Calculated properties

## PtGaTe4 (C2/m)
r2SCAN+rVV10 results
computed Eg (with SOC): 0.00 eV

## Ca2ZrPt4Ge3 (No. 115)
r²SCAN results
computed Eg (with SOC): 0.00 eV

## ordered BaMg0.5Zn0.5Sb2 (No. 119)
HSE06 results
computed Eg (with SOC): 0.00 eV

## TiWMn2 (No. 123)
r²SCAN results
computed Eg (with SOC): 0.00 eV

## Hf2TiNi3PdAs4 (Pm)
r²SCAN results
computed Eg (with SOC): 0.00 eV

## Hf4CoNi3 (No. 25)
r²SCAN results
computed Eg (with SOC): 0.00 eV

## EuAuCd (No. 62)
r²SCAN results
computed Eg (with SOC): 0.00 eV

## Ba5Bi2P (C2/c)
r2SCAN+rVV10 results
computed Eg (with SOC): 0.00 eV

## Ba2SnGeN (P21/m)
HSE06 results
computed Eg (with SOC): 0.00 eV

## Mn3Pd2Pt3 (Cmmm)
r²SCAN results
computed Eg (with SOC): 0.00 eV

## Mg2MnPt3 (No. 65)
r²SCAN results
computed Eg (with SOC): 0.00 eV

## Y2MnIr4P3 (No. 115)
r²SCAN results
computed Eg (with SOC): 0.00 eV

## La3Sb2P (Fddd)
r2SCAN+rVV10 results
computed Eg (with SOC): 0.00 eV

## TiTaS3 (No. 11)
HSE06 results
computed Eg (with SOC): 0.00 eV

## LaBiScO2 (No. 63)
r²SCAN results
computed Eg (with SOC): 0.00 eV

## Sr3P2 (No. 122)
HSE06 results
computed Eg (with SOC): 0.60 eV

## Fe2Pt (No. 12)
r²SCAN results
computed Eg (with SOC): 0.00 eV

## TaW2 (No. 69)
r²SCAN results
computed Eg (with SOC): 0.00 eV

## La6FeSn2 (Fm-3m)
r²SCAN results
computed Eg (with SOC): 0.00 eV

## Ni2AsTe2 (P63/mmc)
r2SCAN+rVV10 results
computed Eg (with SOC): 0.00 eV

## PtAgAu2 (No. 8)
r²SCAN results
computed Eg (with SOC): 0.00 eV

## MgPdSn (No. 216)
r²SCAN results
computed Eg (with SOC): 0.00 eV

## AgSnSi2Te6 (C2/c)
r2SCAN+rVV10 results
computed Eg (with SOC): 0.00 eV

## Ba4AgAuI2 (No. 10)
r2SCAN+rVV10 results
computed Eg (with SOC): 0.00 eV